When the isolated neutral F–Cu diatomic system (lowest electronic state found, spin-unrestricted) is calculated with scalar-relativistic r2SCAN, the ⟨S**2⟩ at r = 1 Å is 0.00, the ⟨S**2⟩ at r = 1.1 Å is 0.00, the ⟨S**2⟩ at r = 1.2 Å is 0.00, the ⟨S**2⟩ at r = 1.3 Å is 0.00, the ⟨S**2⟩ at r = 1.4 Å is 0.00 and the ⟨S**2⟩ at r = 1.5 Å is 0.00.